Calculated properties

formula & symmetry & case & theory & remark & result & lab value \\
\hline
ordered In0.5Al0.5Sb & P3m1, No. 156 & uniaxially strained by +2% along [11-20], zero transverse strain & GGA-PBEsol & without LO-TO splitting & highest zone-center phonon frequency 300 cm-1 & - \\
ordered PtNiSi0.5Ge1.5 & Pm, No. 6 & (001) plane strained biaxially by -1.5% & GGA-PBEsol & - & volume 14 Å³/atom & - \\
rhombohedral perovskite potassium niobate & - & uniaxial [11-20] strain of +1% & GGA-PBE & - & energy relative to the unstrained cell 0.087 meV/atom; uniaxial stress, positive in tension 0.483 GPa & - \\
2H-Si0.5Ge0.5 & - & - & GW (G0W0@PBE) & - & calculated band gap 0.9 eV & Si0.5Ge0.5 (alloy, amorphous): optical gap 1.45 eV (film, hydrogenated a-Si,Ge:H, about 50 at.% Ge, glow discharge, Tauc plot) \\
SnSi3CGe3 & Amm2, No. 38 & uniaxial [010] strain of +1% & GGA-PBE & - & volume 19 Å³/atom & - \\
MnNiCl2Br2 & C2/m, No. 12 & - & r²SCAN0 & - & largest spin moment on one atom 4.536 μB & - \\
tetragonal tin monoxide & - & - & PBE+D3(BJ) & - & density of states within about 0.2 eV of the Fermi level 0.036 states/eV per atom & - \\
tetragonal CsPb2Cl5 & I4/mcm & at 1 GPa & GGA-PBEsol & - & calculated smallest direct gap 3.859 eV & - \\
CdI2-type magnesium iodide & - & (0001) plane strained biaxially by +1.6% & PET-OMAD-S+D3(BJ) (machine-learned potential) & - & energy relative to the unstrained cell 2.809 meV/atom; mean in-plane stress, positive in tension 0.876 GPa & - \\
YAlO3 & I4/mcm & - & LDA & - & calculated smallest direct gap 3.583 eV & - \\
W2Hf2SeSTe6 & Pm & - & LDA & - & volume 25 Å³/atom & - \\
ordered PbS0.5Se0.5 & P3m1, No. 156 & - & GGA-PBE & - & elastic constant C44 11.59 GPa & - \\